Computed values

[HSE06-D3(BJ)//r2SCAN+rVV10] monoclinic HfO2(-111) ALD starting surface with 2.3 terminal hydroxyls and 2.3 bridging hydroxyls (OH) per nm², reaction O-H* + Si(nPr)(OMe)3 → O-Si(nPr)(OMe)2* + MeOH (first ligand exchange), 1.31 nm² surface cell (remark: not checked against measurements): adsorption energy of the reactant before it reacts (negative values mean binding) = -2.23 eV, net reaction energy including product desorption, from separated reactants to separated products = -1.82 eV, reaction energy for the lowest-energy site found, between separated reactants and separated products = -2.13 eV, reaction energy to the adsorbed product state, referenced to the separated reactants, before desorption = -2.98 eV, product desorption energy = 1.15 eV